Simulation summary

compound & system & functional & remark & thermodynamically stable charge state for E$_{F}$ at the Si$_{0.75}$Ge$_{0.25}$ valence band maximum [e] & stable charge state for the Fermi level at the Si$_{0.75}$Ge$_{0.25}$ conduction band minimum [e] \\
\hline
Si vacancy near the interface of nitrided SiO2 on Si0.75Ge0.25(110) strained to Si & 2.7 Å into Si$_{0.75}$Ge$_{0.25}$ from interface no. 1, site having 2 Ge and 2 Si atoms as bonding partners & TASK & one site in one model; shallow levels aren't counted; a nearby site is lower; a lower state of another sort isn't counted; the defect moves or rebonds away from this site; includes a wider rearrangement of the stack; its rebonding leaves an atom further out short of a bond & 0.00 & -2 \\